DFT results

When a neutral Pt interstitial (Pt(i)) in platinum (calculated in a cell of 27 atoms) is calculated with GGA-PBE, the max. displacement of host atoms is 0.389 Å.

We ran PET-OMat-S+D3(BJ) (machine-learned potential) on Hf3S5Se (R3) and found that its elastic stiffness coefficient c44 is 10.84 GPa and its VRH Poisson's ratio is 0.223.

When the neutral Cu interstitial (Cu(i)) in 2H-tungsten telluride (calculated in a cell of 24 atoms) is calculated with rev-vdW-DF2, the max. displacement of host atoms is 0.337 Å.

When a neutral Al vacancy (site 1 of 3) in YAl3O6 (R3) (40-atom cell, from the pure elements) is calculated with LDA, the formation enthalpy is 12.33 eV.

When Ba2ZrSnO6 (P4/mmm, tetragonal) is calculated with MACE-MPA-0 (machine-learned potential), the G_H is 82.98 GPa, the aggregate Young's modulus Y (VRH) is 207.5 GPa, the elastic stiffness coefficient c11 is 250.3 GPa, the elastic stiffness coefficient c12 is 91.18 GPa, the elastic stiffness coefficient c13 is 77.97 GPa and the elastic stiffness coefficient c33 is 251.9 GPa.

We ran PBE+D3(BJ) on a two-dimensional structure of Pt2Se3Te (P3m1, trigonal) (1 monolayer) (remark: doubtful) and found that its N(E) within ~0.2 eV of E_F is 0.229 states/eV per atom.

When a (001)-oriented surface of r-TiAl2 (12.2 Å thick) is calculated with vdW-DF-cx, the calculated band gap is 0.00 eV.

When a (010)-oriented surface of Ge2BiSbTe5 (Cm, monoclinic) (6.0 Å thick) is calculated with GGA-PBEsol, the valence band maximum below the vacuum level is 4.50 eV.

We ran GGA-PBEsol on the (010) surface of Sn2GeSi (Cm) (8.3 Å film) and found that its work function Φ is 4.40 eV.

We ran EAM (force field) on AlCu (P4/mmm, tetragonal) (remark: doubtful: the cell and its end members may not have kept one structure) and found that its ΔH_mix from the Fm-3m end members Cu and Al is -255.4 meV per atom.

We ran r2SCAN+rVV10 on a two-dimensional structure of ZrTeSe and found that its work function Φ is 5.10 eV.

We ran GGA-PBE on Al4PAs3 (Cm, monoclinic) and found that its V/N is 22.8 Å3/atom.